r2SCAN+rVV10 predicts that the etch step (*N)SiF3 + HF(g) + H2O(g) → *NH + H2O(g) + SiF4(g) (HF breaking the last Si-N back bond, with H2O as the proton's relay; once the site has reacted with 2 HF) on amorphous Si3N4 with 4.3 F and 4.3 NH per nm² (at the Si that starts bonded to F at 1.57, F at 1.57, F at 1.58 and N at 1.68 Å, whose 1.68 Å bond breaks, 1.16 nm² cell) (remark: its edge-sharing tetrahedra may be unusually reactive; one patch of a glass that a learned potential made; one site of one small amorphous model; the reference surface relaxed to a lower form; the surface is metastable, as it has a lower form) has a zero-point correction to the reaction energy (from the separated reactants to the separated products) of 0.08 eV.